First-principles data

[SevenNet-0 (machine-learned potential)] BaIr (R3̄m), at 2 GPa: volume per atom = 35 Å³ per atom
[r2SCAN-L] MgRuAl (Pmmm): volume per atom = 18 Å³ per atom
[HSE06 hybrid DFT] Sc₃InS₆ (R3): volume per atom = 21 Å³ per atom
[rigid-ion Morse (force field)] Zr₅Sn₃O₁₆ (P1) (remark: doubtful: the cell isn't fully relaxed): volume per atom = 11 Å³ per atom